According to GGA-PBEsol, LaPd2As2 (I4/mmm) (+3% biaxial strain in the (001) plane) has a cell volume per atom of 19.5 A^3/atom.

According to r2SCAN meta-GGA, Lu2AgTl (Fm-3m) (4.5 GPa) has a cell volume per atom of 22.6 A^3/atom.

At the rSCAN level, spinel Sn3N4 shows a cell volume per atom of 13.1 A^3/atom.

At the GGA-PBE level, Fe3AuSi6 (R-3m) shows a cell volume per atom of 13.9 A^3/atom.